crystal & symmetry & case & functional & remark & defect formation energy [eV] \\
\hline
rhombohedral Mg$_4$Au$_3$Bi & R$\bar{3}$m, rhombohedral & neutral gold monovacancy (VAu) (7-fold site), 32-atom simulation cell, with respect to the elemental phases & HSE06 & doubtful: it includes the strain energy of another functional's geometry & 0.8 \\